Simulation summary

| compound | system | theory | d_avg(Al–N) [Å] | d_avg(Al–C) [Å] | closest intermolecular C···H contact [Å] | shortest intermolecular d(H···H) [Å] | shortest intermolecular d(C···C) [Å] |
|---|---|---|---|---|---|---|---|
| solid Al(C13H25N2)(C4H9)2 (C13H25N2 has SMILES CC(=CC(C)=NC(C)(C)C)[N-]C(C)(C)C, C4H9 has SMILES [CH2-]C(C)C) | molecular crystal, space group P21/c, 4 formula units per primitive cell | rev-vdW-DF2 | 1.961 | 2.015 | 2.61 | 2.16 | 3.49 |